Calculated properties

initially bare NiAl(110), after adsorbing 8.7 O per nm², 0.92 nm² cell / r2SCAN+rVV10 (remark: a rebuilt layer, which a real surface needn't reach; from a provisional projection; r2SCAN+rVV10's magnetism here may be an artefact) / mean ICOHP in the starting surface of the aluminum–nickel back bonds that remain intact, surface Al subsequently bonded to 1 added O -1.35 eV / post-modification mean ICOHP of surviving back bonds to Ni at surface Al bonded to 1 added O -1.33 eV
clean Ni(111) surface after uptake of 4.8 Cl atoms/nm², in-plane supercell area: 0.62 nm2 / r2SCAN+rVV10 (remark: from a provisional projection; its electronic state is in doubt) / mean ICOHP of the intact Ni–Ni back bonds before modification, for surface Ni bonded to 1 Cl of the added atoms -1.09 eV / final-state average ICOHP of the unbroken back bonds to Ni of surface Ni atoms having 1 added Cl neighbors -1.02 eV